Computed values

compound  symmetry  case  theory  mean hole mass in HSE06 without spin-orbit coupling [mₑ]
CdSiAsP  Cc  carriers: holes  HSE06 without spin-orbit coupling, averaged at 300 K, over all directions  0.326
KPd2O3  R-3m  carriers: holes  HSE06 without spin-orbit coupling, averaged at 300 K, over all directions  2.37